Simulation summary

Formula  Functional  Remark  Result
Te0.36Se0.34Ge0.3 glass  r²SCAN with HSE06's shift  a learned potential made the glass; this method failed a lab check: Tauc gap, between like materials  calculated Tauc gap 0.834 eV
amorphous Si63B23Al14 oxynitride with 57% N  r²SCAN with HSE06's shift  a learned potential made the glass  calculated Tauc gap 4.93 eV; refractive index (633 nm) 1.778
silicon yttrium boron aluminum oxynitride glass (Si0.54Y0.25B0.13Al0.08O1.18N0.393)  r²SCAN with HSE06's shift  a learned potential made the glass  calculated Tauc gap 5.14 eV; refractive index (633 nm) 1.771
amorphous 26.8B₂O₃–18.1Na₂O–31.9SiO₂–23.2GeO₂ (mol%)  r²SCAN with HSE06's shift  a learned potential made the glass  calculated Tauc gap 5.61 eV; refractive index (633 nm) 1.517
silicon aluminum oxynitride glass (Si0.77Al0.23O1.371N0.343)  r²SCAN with HSE06's shift  a learned potential made the glass  calculated Tauc gap 6.10 eV; refractive index (633 nm) 1.615
silicon magnesium oxynitride glass (Si0.7Mg0.3O0.696N0.669)  r²SCAN with HSE06's shift  a learned potential made the glass  calculated Tauc gap 5.03 eV; refractive index (633 nm) 1.808
B0.59Si0.41O1.71 glass  r²SCAN with HSE06's shift  a learned potential made the glass  calculated Tauc gap 7.88 eV; refractive index (633 nm) 1.459
amorphous Mg35Si30B27Al8 oxide  r²SCAN with HSE06's shift  a learned potential made the glass  calculated Tauc gap 6.35 eV; refractive index (633 nm) 1.563
hafnium lutetium oxynitride glass (Hf0.6Lu0.4O0.72N0.72)  r²SCAN with HSE06's shift  a learned potential made the glass  calculated Tauc gap 3.24 eV; refractive index (633 nm) 2.413
amorphous Si80Mg20 oxynitride with 17% N  r²SCAN with HSE06's shift  a learned potential made the glass  calculated Tauc gap 5.51 eV; refractive index (633 nm) 1.599
amorphous Ge25Te61Se14  r²SCAN with HSE06's shift  a learned potential made the glass; this method failed a lab check: Tauc gap, between like materials  calculated Tauc gap 0.679 eV
Hf0.69Ta0.31O2.16 glass  r²SCAN with HSE06's shift  a learned potential made the glass  calculated Tauc gap 5.01 eV; refractive index (633 nm) 2.122
Si0.53B0.32P0.15O1.92 glass  r²SCAN with HSE06's shift  a learned potential made the glass  calculated Tauc gap 7.83 eV; refractive index (633 nm) 1.480
Se0.55Ge0.36In0.09 glass  r²SCAN with HSE06's shift  a learned potential made the glass; this method failed a lab check: Tauc gap, between like materials  calculated Tauc gap 0.913 eV
amorphous Si48B27Mg25 oxynitride with 10% N  r²SCAN with HSE06's shift  a learned potential made the glass  calculated Tauc gap 6.27 eV; refractive index (633 nm) 1.565
S0.5Sb0.32Te0.12Ge0.06 glass  r²SCAN with HSE06's shift  a learned potential made the glass; this method failed a lab check: Tauc gap, between like materials  calculated Tauc gap 1.45 eV